Calculations on CsRbAgSb (P21/m) with MACE-MPA-0 (machine-learned potential) yield a G_Hill of 6.65 GPa, an aggregate Young's modulus Y (VRH) of 17.36 GPa, a Hill-averaged Poisson ratio of 0.304, a speed of sound (longitudinal, polycrystalline) of 2.280 km/s, an aggregate shear-wave velocity V_S of 1.209 km/s and a θ_D from the mean sound velocity of 116.8 K.
With MACE-MPA-0 (machine-learned potential), we obtain for MgAs4O8 (P-1) a G_Hill of 18.88 GPa, an aggregate Young's modulus Y (VRH) of 47.48 GPa, a Hill-averaged Poisson ratio of 0.258, a speed of sound (longitudinal, polycrystalline) of 3.899 km/s, an aggregate shear-wave velocity V_S of 2.227 km/s and a θ_D from the mean sound velocity of 297.6 K.
Calculations on C4H10N4Te2 (P-1) (at 4 GPa) with DFT-LDA yield a calculated VBM–CBM gap of 1.96 eV.
Calculations on K2Au2HfTe4 (C222) with HSE yield a ΔE_f of -0.75 eV/atom.
Calculations on Ru2VO6 (P4_2/mnm) with PBEsol+DMFT yield a largest long-lived d-shell local moment in the paramagnetic state of 0.518 μB, a largest instantaneous d-shell magnetic moment of 1.615 μB and a quasiparticle mass enhancement of 1.543.
With HSE06+D3, we obtain for ordered In0.125Ga0.875Te0.25Se0.75 (P3m1) (+1.6% equibiaxial strain in (0001)) an average volume per atom of 27.9 Å³/atom.
With r²SCAN, we obtain for Cs2RbNbOF5 (I4mm) (-1% equibiaxial strain in (100)) an average volume per atom of 20.6 Å³/atom.
With r²SCAN+D3(BJ), we obtain for H4GeNCl3 (R3) an onset energy of strong light absorption (abs. coeff. 10/μm) of 3.179 eV, an optical reflectance for 589 nm light of 11.15 %, a n(589 nm) of 2.002, a k at 589 nm of 0.000, a n(193 nm) of 1.917 and a k at 193 nm of 0.583.
Calculations on ZrB2C (R-3m) (lattice fixed to that of UB2C) with HSE yield a mean density of states in a window of roughly ±0.4 eV centred on E_F of 0.260 states/eV per atom.
With MACE-MPA-0 (machine-learned potential), we obtain for V6MnCo (Amm2) a ΔE_f of -0.13 eV/atom.
With rVV10, we obtain for C6Cl2N2S4 (P2_1/c) (remark: without LO-TO splitting) a highest Γ-point phonon frequency of 1517 cm⁻¹.
Calculations on ZnAc2O4 (I4/mmm) (-1% equibiaxial strain in (001)) with HSE yield a cell parameter a of 3.921 Å, a lattice constant c of 13.34 Å, a density ρ of 9.451 g/cc, a ⟨d_NN⟩ of 2.225 Å, a minimum first-shell distance around O of 1.960 Å and a d_max from O to its first coordination shell of 2.468 Å.